| formula | symmetry | system | method | remark | result |
|---|---|---|---|---|---|
| HfTiO2 | P321, no. 150 | - | GGA-PBE | - | density of electronic states g(E) within roughly 0.4 eV on either side of the Fermi level 0.133 states/eV per atom |
| MoReSn2S8 | Pmm2 | +1% uniaxial strain along [001], other dimensions held | LAK | - | density of electronic states g(E) within roughly 0.4 eV on either side of the Fermi level 0.257 states/eV per atom |
| SbGa2N3 | P3m1, no. 156 | - | optB88-vdW | - | density of electronic states g(E) within roughly 0.4 eV on either side of the Fermi level 0.183 states/eV per atom |
| CoNiSi4 | C2/m, no. 12 | -2.4% biaxial strain in the (001) plane | r²SCAN | - | density of electronic states g(E) within roughly 0.4 eV on either side of the Fermi level 0.159 states/eV per atom |
| Ta10Ge3Si3 | Fmm2, no. 42 | +1% uniaxial strain along [001] | GGA-PBE | - | density of electronic states g(E) within roughly 0.4 eV on either side of the Fermi level 0.506 states/eV per atom; strain-induced change in total energy 1.503 meV per atom; uniaxial tensile stress (negative in compression) 3.050 GPa |
| Mo3TaS6Se2 | P3m1, no. 156 | -1.5% biaxial strain in the (0001) plane | PBE+D3(BJ) | - | density of electronic states g(E) within roughly 0.4 eV on either side of the Fermi level 0.183 states/eV per atom; strain-induced change in total energy 7.168 meV per atom; average of the two in-plane principal stresses (tension taken as positive) -4.103 GPa |
| TaNbN2 | C2, no. 5 | -0.5% biaxial strain in the (010) plane | GGA-PBE | - | density of electronic states g(E) within roughly 0.4 eV on either side of the Fermi level 0.128 states/eV per atom; strain-induced change in total energy 1.118 meV per atom; average of the two in-plane principal stresses (tension taken as positive) -3.062 GPa |
| MgNiS2 | Fd-3m, no. 227 | on the lattice of MnNiS2 | rVV10 | - | density of electronic states g(E) within roughly 0.4 eV on either side of the Fermi level 0.566 states/eV per atom; spin polarization P close to the Fermi level 5.35 % |
| Mo4Se3Te5 | Pm, no. 6 | +3% uniaxial strain along [010] | r2SCAN+rVV10 | doubtful: the average over energy may be far from the value at the Fermi level itself, and can even change the other way | density of electronic states g(E) within roughly 0.4 eV on either side of the Fermi level 0.321 states/eV per atom |
| HfZr2WF12 | R-3m | -1.5% uniaxial strain along [1-100] | optB88-vdW | - | density of electronic states g(E) within roughly 0.4 eV on either side of the Fermi level 0.515 states/eV per atom |
| Ta4NbCr3C4 | Pm | - | LDA | - | density of electronic states g(E) within roughly 0.4 eV on either side of the Fermi level 0.569 states/eV per atom |
| KYAg10 | P6/mmm, no. 191 | - | GGA-PBEsol | - | density of electronic states g(E) within roughly 0.4 eV on either side of the Fermi level 0.414 states/eV per atom |